* Al3IrCa3Si2, (10-10)-oriented film, about 12 Å thick, orientation given in the ordered crystal's axes, with barium in place of the outermost calcium: BLYP density of states N(E) averaged over approximately EF ± 0.2 eV 0.626 states/eV per atom
* β-KSiH3 (Pnma), neutral Si vacancy, 40-atom cell: GW (G₀W₀@r2SCAN) theoretical widest band gap in the vicinity of the Fermi level 3.406 eV, theoretical ε(lowest unoccupied) − ε(highest occupied) 3.406 eV
* orthorhombic PdSrP (Amm2, no. 38): WC (remark: doubtful: it includes the strain energy of another functional's geometry) E_f -1.09 eV per atom
* hexagonal Zn3Pt2Sc (P6/mmm, no. 191), Hf at the Sc position, 1-in-6 replacement: PET-OMat-S (machine-learned potential) substitution energy 0.39 eV
* rhombohedral TlRuF6 (R-3, no. 148), Ti at the Ru position, 1-in-4 replacement: HSE06 (remark: doubtful: it includes the strain energy of another functional's geometry) substitution energy -5.92 eV
* monoclinic ordered In0.625Al0.375Sb (Cm, no. 8), neutral Al interstitial, 48-site supercell, all Δμ = 0 relative to the elemental phases: MS-PBEl (remark: doubtful: it includes the strain energy of another functional's geometry) ΔEf 2.00 eV
* tetragonal Ag2Pd5Zr (I4/mmm, no. 139), (100) surface plane, 4.0 Å slab: HSE06 (remark: doubtful: it includes the strain energy of another functional's geometry) surface energy γ 1.45 J m-2
* Sc3Mo4 (I4/mmm), (101) surface, 9.4 Å film: HSE06 theoretical energy gap 0.00 eV
* monoclinic PdPtTe2Se2 (P21/c, no. 14): LDA (remark: doubtful: it includes the strain energy of another functional's geometry) E_f -0.19 eV per atom
* Ga8P6AsSb (Amm2), N substituting for P (site 3 of 3), 16.7% N: r2SCAN a-axis lattice constant 7.705 Å, unit-cell edge length b 7.735 Å, unit cell dimension c 10.86 Å, mean dopant–neighbour distance over the 4 closest atoms 2.063 Å, per-atom volume change ΔV/V0 -6.097 %
* tetragonal Ga4Rh5Mo (P4/mmm, no. 123), (110) surface plane, 8.1 Å slab: HSE06 density of states N(E) averaged over approximately EF ± 0.2 eV 0.354 states/eV per atom
* Ti3Pd2PtGe2Si (Amm2): r2SCAN average bond length from Pt to its 4 closest atoms 2.486 Å
* monoclinic ordered AlP0.4As0.6 (C2, no. 5), (100) surface plane, 4.4 Å slab: HISS+SOC theoretical Eg^dir 0.879 eV
* orthorhombic Hf5C4N (Immm, no. 71), (010) surface plane, 9.2 Å slab: optB88-vdW electron work function 3.81 eV
* tetragonal NiCs2Br5 (I4mm, no. 107), (100) surface plane, 7.5 Å slab: PBEsol EA 5.28 eV
* monoclinic RuLa2NaO6 (P21/c, no. 14), Re at the Ru position, 1-in-4 replacement: PBEsol+DMFT (remark: not the ground state) maximum PM-phase persistent d-shell moment 2.434 μB, largest instantaneous d-electron local moment 2.735 μB
* AuRh2Y4, (10-11)-oriented film, slab thickness of about 12 Å, surface indexed in the ordered cell: r2SCAN electron work function 2.94 eV
* cubic SnOsNbLi (F-43m, no. 216): LDA theoretical Eg^dir 1.311 eV
* trigonal GaIn5Se3S3 (P3m1, no. 156): MACE-MPA-0+D3(BJ) (machine-learned potential) K0 29 GPa
* tetragonal Sc4CNO2 (I4/mmm, no. 139), (100) surface plane, 4.5 Å slab: HISS electron work function 2.24 eV
* trigonal NbTa2Hf3C6 (P-3m1, no. 164), Ti at the Hf position (site 2 of 2), 1-in-9 replacement: r2SCAN substitution energy 0.31 eV
* hexagonal ZnV4GeC2 (P-6m2, no. 187): PET-OMAD-S (machine-learned potential) (remark: without LO-TO splitting) maximum zone-center phonon frequency (no LO-TO splitting) 718 cm⁻¹
* monoclinic WNbHf2C4 (C2/m, no. 12): MACE-MPA-0 (machine-learned potential) frequency of the lowest Γ-point optical mode (negative values denote imaginary frequencies) 60.22 cm⁻¹
* HfZrSbAs (P-3m1): HSE06 (remark: doubtful: it includes the strain energy of another functional's geometry) E_f -1.06 eV per atom